Simulation summary

| Crystal | Symmetry | Method | Result |
|---|---|---|---|
| (131) orthorhombic Sr2Pt8P surface | Amm2, no. 38 | r2SCAN | surface energy 1.43 J/m2 |
| TiMn2 Laves phase | - | r²SCAN+DMFT at 600 K with a fixed double counting, paramagnetic, from the conductivity under 0.5 eV | plasma energy of the conductivity under 0.5 eV by DMFT 4.21 eV |